First-principles data

compound	symmetry	functional	result	lab value
Tl2GeF6	Fm-3m, #225	r²SCAN	theoretical density 6.39 g/cc; energy above the convex hull of competing phases -52 meV/atom; cohesive energy of the solid 3.94 eV atom⁻¹	-
Pd3Br2Cl4	C2/m	r²SCAN+rVV10	theoretical density 4.75 g/cc; energy above the convex hull of competing phases 41 meV/atom; cohesive energy of the solid 2.96 eV atom⁻¹	-
SrMnN2 (strontium manganese nitride)	I-42d, #122	r²SCAN	theoretical density 5.01 g/cc; cohesive energy of the solid 4.36 eV atom⁻¹; DOS at the Fermi level 0.162 per eV per atom	-
MnCrOs2O5F3	Pmn21	r²SCAN	theoretical density 7.73 g/cc; cohesive energy of the solid 5.22 eV atom⁻¹; DOS at the Fermi level 0.16 per eV per atom	-
AgCuC6I2	R3m, #160	r²SCAN+rVV10	theoretical density 4.73 g/cc; energy above the convex hull of competing phases 36 meV/atom; cohesive energy of the solid 5.70 eV atom⁻¹; DOS at the Fermi level 0.00 per eV per atom	-
Gd-Au-Sn compound GdAu2Sn	Fm-3m, #225	r²SCAN	theoretical density 12.77 g/cc; energy above the convex hull of competing phases 35 meV/atom; cohesive energy of the solid 4.21 eV atom⁻¹; DOS at the Fermi level 0.33 per eV per atom	-
TiNi6Si (titanium nickel silicide)	P4/mmm, #123	r²SCAN	theoretical density 8.16 g/cc; energy above the convex hull of competing phases 6 meV/atom; cohesive energy of the solid 5.10 eV atom⁻¹; DOS at the Fermi level 0.31 per eV per atom	-
La-Ni compound LaNi5	F-43m, #216	r²SCAN	theoretical density 8.56 g/cc; energy above the convex hull of competing phases 198 meV/atom; cohesive energy of the solid 4.57 eV atom⁻¹; DOS at the Fermi level 1.24 per eV per atom	LaNi5 (P6/mmm): density 8.3 g/cm³
LiCu2O2 (lithium copper oxide)	Cmmm, #65	r²SCAN	theoretical density 5.70 g/cc; energy above the convex hull of competing phases 25 meV/atom; cohesive energy of the solid 4.09 eV atom⁻¹; DOS at the Fermi level 0.32 per eV per atom	-
AlP3O9	P-3c1	r²SCAN+rVV10	theoretical density 2.77 g/cc; energy above the convex hull of competing phases 7 meV/atom; cohesive energy of the solid 5.66 eV atom⁻¹	AlP3O9 (tetragonal): density 2.78 g/cm³
PbYCuS3 (lead yttrium copper sulfide)	Pnma, #62	r²SCAN	theoretical density 5.79 g/cc; energy above the convex hull of competing phases -17 meV/atom; cohesive energy of the solid 4.59 eV atom⁻¹	PbYCuS3 (orthorhombic): density 5.818 g/cm³ (calculated from X-ray cell)
BeP3	I-42d	r²SCAN	theoretical density 2.63 g/cc; energy above the convex hull of competing phases 262 meV/atom; cohesive energy of the solid 3.53 eV atom⁻¹; DOS at the Fermi level 0.55 per eV per atom	-
SrLaNbVO6	Pc	r²SCAN	theoretical density 6.11 g/cc; energy above the convex hull of competing phases -8 meV/atom; cohesive energy of the solid 6.60 eV atom⁻¹	-
Ba3Zn2As4 (barium zinc arsenide)	C2/m, #12	GGA-PBE	theoretical density 5.45 g/cc; energy above the convex hull of competing phases -1 meV/atom; cohesive energy of the solid 3.07 eV atom⁻¹; DOS at the Fermi level 0.09 per eV per atom	-
KTaO3 (potassium tantalum oxide)	Fd-3m, #227	GGA-PBE	theoretical density 5.86 g/cc; energy above the convex hull of competing phases 23 meV/atom; cohesive energy of the solid 6.31 eV atom⁻¹	KTaO3 (perovskite, Pm-3m): density 6.97 g/cm³
Ca2Mn2NiSi3	P4/nmm	r²SCAN	theoretical density 3.86 g/cc; energy above the convex hull of competing phases 6 meV/atom; cohesive energy of the solid 4.20 eV atom⁻¹; DOS at the Fermi level 0.36 per eV per atom	-
CsCuNi2S4 (cesium copper nickel sulfide)	Cmmm, #65	r²SCAN	theoretical density 3.82 g/cc; energy above the convex hull of competing phases 16 meV/atom; cohesive energy of the solid 3.86 eV atom⁻¹	-
LiSr2CoN2 (lithium strontium cobalt nitride)	P42/mnm, #136	r²SCAN	theoretical density 4.21 g/cc; energy above the convex hull of competing phases -50 meV/atom; cohesive energy of the solid 3.90 eV atom⁻¹	-
Li2RaSnS4 (lithium radium tin sulfide)	I-42m, #121	r²SCAN	theoretical density 4.04 g/cc; energy above the convex hull of competing phases -26 meV/atom; cohesive energy of the solid 3.88 eV atom⁻¹	-
BaS (barium sulfide)	Pm-3m, #221	r²SCAN	theoretical density 4.99 g/cc; cohesive energy of the solid 4.73 eV atom⁻¹	BaS (Fm-3m): density 4.25 g/cm³ (given as specific gravity), cohesive energy 226 kcal/mol (298 K)
S2O3Cl4	P-1, #2	r²SCAN+D4	theoretical density 2.25 g/cc; energy above the convex hull of competing phases 66 meV/atom	-
L12 Fe3Pt	Pm-3m	GGA-PBE	theoretical density 11.54 g/cc; energy above the convex hull of competing phases 48 meV/atom; cohesive energy of the solid 5.14 eV atom⁻¹; DOS at the Fermi level 1.11 per eV per atom	-
IrBeGe (iridium beryllium germanide)	Pnma, #62	r²SCAN	theoretical density 11.78 g/cc; energy above the convex hull of competing phases 70 meV/atom; cohesive energy of the solid 5.30 eV atom⁻¹; DOS at the Fermi level 0.21 per eV per atom	-
Ag2MgO4 (silver magnesium oxide)	P2/m, #10	r²SCAN+rVV10	theoretical density 5.12 g/cc; cohesive energy of the solid 3.57 eV atom⁻¹	-
Sr2As2O2Se3	C2, #5	r²SCAN	theoretical density 4.71 g/cc; energy above the convex hull of competing phases 20 meV/atom; cohesive energy of the solid 4.11 eV atom⁻¹	-
Li2MgRuSi (lithium magnesium ruthenium silicide)	R3m, #160	r²SCAN+rVV10	theoretical density 3.94 g/cc; energy above the convex hull of competing phases 59 meV/atom; cohesive energy of the solid 3.57 eV atom⁻¹; DOS at the Fermi level 0.32 per eV per atom	-
CrTi3O8 (chromium titanium oxide)	Cmmm, #65	r²SCAN	theoretical density 4.41 g/cc; energy above the convex hull of competing phases 50 meV/atom; cohesive energy of the solid 6.35 eV atom⁻¹	-
MgNa2GeS4	I-4, #82	r²SCAN	theoretical density 2.37 g/cc; energy above the convex hull of competing phases 19 meV/atom; cohesive energy of the solid 3.60 eV atom⁻¹	-
CaGa2Te4 (calcium gallium telluride)	P4/nbm, #125	r²SCAN+rVV10	theoretical density 5.29 g/cc; energy above the convex hull of competing phases 24 meV/atom; cohesive energy of the solid 3.41 eV atom⁻¹	-
NH4Se2Cl3	P-1, #2	r²SCAN+D4	theoretical density 2.55 g/cc; energy above the convex hull of competing phases 31 meV/atom	-
HgCd4Se5 (mercury cadmium selenide)	P3m1, #156	r²SCAN+rVV10	theoretical density 6.08 g/cc; energy above the convex hull of competing phases 7 meV/atom; cohesive energy of the solid 2.58 eV atom⁻¹	-
Ta2WB4 (tantalum tungsten boride)	Immm, #71	GGA-PBE	theoretical density 13.66 g/cc; energy above the convex hull of competing phases 98 meV/atom; cohesive energy of the solid 7.64 eV atom⁻¹; DOS at the Fermi level 0.32 per eV per atom	-